Computed values

Formula & Space group & Case & Theory & Result \\
\hline
Pt2Cu & C2/m & - & r2SCAN+rVV10 & shear modulus μ 82 GPa; Young's modulus (Y) 223 GPa \\
ZrIrHg & Cmcm & - & LDA & ρ 15.12 g/cm3; E_hull (compound itself excluded from the hull) 81 meV per atom; electronic density of states at the Fermi level N(E_F) 0.33 per eV per atom \\
CsTcO4 & Pbcn & - & r2SCAN+rVV10 & net spin moment 0.00 μ_B/atom \\
Ac2GaAlO6 & Fm-3m & (211)-oriented surface & r²SCAN & specific surface energy 1.47 J m-2 \\
GaTi3N3 & P4/nmm & - & r²SCAN & formation energy -1.54 eV/atom \\
Mn2Ni3Ga & P6_3/mmc & (10-11)-oriented surface & r²SCAN & specific surface energy 1.98 J m-2 \\
Li4RhH4 & I4/m & (110)-oriented surface & GGA-PBEsol & specific surface energy 0.59 J m-2 \\
Zr2CO & P6_3mc & - & r²SCAN & shear modulus μ 135 GPa; Young's modulus (Y) 334 GPa \\
SrCuAl3 & I4mm & - & r²SCAN & V/N 20.2 Å³/atom \\
KLi9Ba17Sc9Ge12Si6 & Pmm2 & - & r2SCAN+rVV10 & bulk modulus B 37 GPa \\
PdThSe2 & P2_1/c & - & HSE06 & computed band-gap energy 1.21 eV \\
Al2SbP & I-42d & - & r²SCAN & r2SCAN high-frequency relative permittivity 9.07 \\